Calculated properties

r2SCAN gives the 121Sb nuclear gamma resonance (NGR) spectrum of Sc2GaSb (space group Cmcm, orthorhombic) an isomer shift at Sb nuclei (InSb standard) of 1.23 mm/s, a Sb quadrupole coupling constant of 0.92 mm/s, an electric field gradient Vzz at Sb of -2.10 ×10²¹ V/m² and an asymmetry parameter η of the Sb EFG tensor of 0.50.
r²SCAN+rVV10 gives the 121Sb nuclear gamma resonance (NGR) spectrum of Cs2USb2S6 (space group C2/m, monoclinic) an isomer shift at Sb nuclei (InSb standard) of -2.83 mm/s, a Sb quadrupole coupling constant of 13.47 mm/s, an electric field gradient Vzz at Sb of -30.7 ×10²¹ V/m² and an asymmetry parameter η of the Sb EFG tensor of 0.50.